First-principles data

formula; space group; system; functional; remark; surface energy [J/m²]
HfZrPd4In2; P-6m2; (11-20) surface, 11.2 Å film; r2SCAN+D3(BJ)+SOC; doubtful: it includes the strain energy of another functional's geometry; 1.87
Mg3La3Pd2In; P-62m; (10-10) surface plane, thickness t = 6.5 Å; SevenNet-l3i5 (machine-learned potential); -; 0.59
ScAgGe; P-6m2; (11-20) surface, 4.3 Å film; PET-OMAD-S (machine-learned potential); doubtful; 1.25
IrPt; R-3m; (10-11) surface plane, thickness t = 7.1 Å; GGA-PBEsol; -; 2.45
YSeF; P4/nmm; (100) surface plane, thickness t = 11.5 Å; DFT-LDA; doubtful: it includes the strain energy of another functional's geometry; 1.25
Au7CuAl2; I4/mmm; (100) surface, 6.2 Å film; HSE; doubtful: it includes the strain energy of another functional's geometry; 0.94
Cd2ZnSeTe2; I-4m2; (100) surface, 11.0 Å film; GGA-PBEsol; -; 0.31
LaNiGe2; Cmcm; (001) surface plane, thickness t = 4.2 Å; SG4; doubtful: it includes the strain energy of another functional's geometry; 1.37
AgCdInS3; Cm; (010) surface plane, thickness t = 6.1 Å; GGA-PBEsol; -; 0.44
MnSn; P6/mmm; (10-11) surface plane, thickness t = 7.4 Å; optB86b-vdW; doubtful: it includes the strain energy of another functional's geometry; 1.74
ZnInSn; F-43m; (110) surface plane, thickness t = 4.6 Å; HISS; doubtful: it includes the strain energy of another functional's geometry; 0.52
TbRh2B2C; I4/mmm; (100) surface plane, thickness t = 5.6 Å; PET-OMat-S (machine-learned potential); -; 1.80